Formula  Space group  Case  Theory  Remark  Result
RbMn$_4$O$_8$ (rubidium manganese oxide)  P2$_1$/m, no. 11  -  DFT (r2SCAN)  -  shear modulus of elasticity 58 GPa; E 151 GPa
TiNb2C3  P-3m1  (01-14) surface  DFT (r2SCAN)  -  E$_{surf}$ 1.6 J m⁻²
Na2HoF5  C222  -  DFT (r2SCAN)  4f levels left out  calculated bandgap energy 6.3 eV
Li$_4$B$_3$C$_5$  Pmm2, no. 25  -  DFT (r2SCAN)  -  ρ(300 K) 10 micro-ohm cm
Ga$_2$SeS  P2/m, no. 10  -  r2SCAN+rVV10  -  volume per atom 23 Å³/atom
CaBeBCN  P4/mbm  temperature: 300  Boltzmann equation in PET-MAD, on a structure that the potential relaxed and DFT didn't  -  proportion of heat-carrying phonon scattering due to 4-phonon interactions at 300 K (Peierls-Boltzmann equation, machine-learning force field) 8.6 %; phonon mean-free-path at a normalised accumulated thermal conductivity of 0.5 at 300 K (Peierls–Boltzmann equation, ML interatomic potential) 13.9 nm; a-axis lattice thermal conductivity at 300 K (BTE, machine-learned potential) 22.90 W m-1 K-1; bb component of the lattice thermal conductivity tensor at 300 K (BTE with MLIP force constants) 22.90 W m-1 K-1; lattice thermal conductivity along the c axis at 300 K (BTE, MLIP) 5.59 W m-1 K-1
CsCuO (cesium copper oxide)  P$\bar{3}$m1, no. 164  -  r2SCAN+U  -  enthalpy of formation -1.1 eV per atom
Si3C2  I41/amd  -  r2SCAN+rVV10  -  second-largest principal plasma energy ħω_p as a fraction of the largest 1; solar absorption efficiency of a flat surface 54 %; luminous transmittance in daylight (10 nm film) 73 %; plasmonic figure of merit −ε′/ε″ at 1064 nm 1.22; reflectance at 1064 nm 56 %; polarization contrast in reflectance at 1064 nm 63 points
AlCd$_2$HgCuTe$_5$  P1, no. 1  -  r2SCAN+rVV10  -  ρ$_{calc}$ 6.11 g cm⁻³; cohesive energy of the solid 2.77 eV per atom
ScZr$_5$Ni$_3$ intermetallic  Fmmm, no. 69  -  DFT (r2SCAN)  -  volume per atom 18 Å³/atom
LiGa3SnP4  P63mc  -  r2SCAN+rVV10  -  ρ$_{calc}$ 3.98 g cm⁻³; signed distance to the hull of all other phases (positive above) 35 meV atom⁻¹; cohesive energy of the solid 3.60 eV per atom
ScTaRu$_2$ intermetallic  Fm$\bar{3}$m, no. 225  -  DFT (r2SCAN)  -  total magnetic moment per atom 0.0 μB per atom
Ti2Nb3W5Si8N22  P3m1  -  DFT (r2SCAN)  -  hyperbolic bandwidth 0.02 eV; chroma C* 13; CIELAB L* 49; redness (a*) 10; colour coordinate b* -9; smallest eigenvalue of the plasma frequency tensor 0.00 eV
Rb8In27Sb19  P-4  -  r2SCAN+rVV10  -  volume per atom 34 Å³/atom
Ga$_4$Sb$_3$As  I$\bar{4}$2m, no. 121  -  DFT (r2SCAN)  -  volume per atom 27 Å³/atom
Bi$_2$CuFeO$_6$ (bismuth copper iron oxide)  R3, no. 146  -  r2SCAN+U  -  shear modulus of elasticity 57 GPa; E 147 GPa